Simulation summary

Formula, Space group, Theory, Remark, Epl of the lowest plasmon mode (best-conducting or average polarization) [eV]
Hf8C4N3, #12, "r²SCAN, for the best-conducting or the mean polarisation", above a zero of ε1 at 1.68 eV that is too damped to count, 21.07
2H-TaTe2, -, "r²SCAN, for the best-conducting or the mean polarisation", above a zero of ε1 at 0.63 eV that is too damped to count, 18.90
KAu3Sn3, Pmmn, "r²SCAN, for the best-conducting or the mean polarisation", -, 11.27
Y5Ge3, #193, "r²SCAN, for the best-conducting or the mean polarisation", above a zero of ε1 at 0.47 eV that is too damped to count, 14.53
Ti2WSi2, P4/mbm, "r²SCAN, for the best-conducting or the mean polarisation", above a zero of ε1 at 0.38 eV that is too damped to count, 20.34
Sc4Zn3Ga, #166, "r²SCAN, for the best-conducting or the mean polarisation", above a zero of ε1 at 0.87 eV that is too damped to count, 13.61
Ni5B3, I4/mcm, "r²SCAN, for the best-conducting or the mean polarisation", above a zero of ε1 at 3.39 eV that is too damped to count, 10.67
Mn3Ni5, #65, "r²SCAN, for the best-conducting or the mean polarisation", above a zero of ε1 at 0.50 eV that is too damped to count, 11.43
TiMo3, #71, "r²SCAN, for the best-conducting or the mean polarisation", above a zero of ε1 at 3.30 eV that is too damped to count, 11.15
La3Ga3Al, #44, "r²SCAN+rVV10, for the best-conducting or the mean polarisation", above a zero of ε1 at 0.39 eV that is too damped to count, 12.59
Ti3CSe, Cmcm, "r²SCAN, for the best-conducting or the mean polarisation", above a zero of ε1 at 0.30 eV that is too damped to count, 20.63
Cr2Mn3Ga, P4/mmm, "r²SCAN, for the best-conducting or the mean polarisation", above a zero of ε1 at 1.26 eV that is too damped to count, 15.16